Calculated properties

Crystal, Symmetry, Case, Functional, Remark, Surface energy per unit area [J/m²]
GaSc4S3 (01-18), "R-3m, rhombohedral", -, r2SCAN meta-GGA, -, 0.77
Ca3Sn2O7, Cmc21, (010) surface, r2SCAN meta-GGA, -, 1.27
Ag4Mg4Ba5 (210), "I4/m, tetragonal", -, r2SCAN meta-GGA, -, 0.54
NbNa2RbO4 (10-1), "P21/m, monoclinic", -, r2SCAN meta-GGA, perhaps lowered by a distortion, 0.34
PtNa2O2 (001), "Immm, orthorhombic", -, r2SCAN meta-GGA, -, 0.84
Mo8ZnO10 (101), "I41md, tetragonal", -, r2SCAN meta-GGA, -, 2.00
orthorhombic germanium(IV) sulfide (110), -, -, r²SCAN+rVV10, -, 0.41
Ce6HoO12, R-3, (21-31) surface, r2SCAN meta-GGA, -, 0.86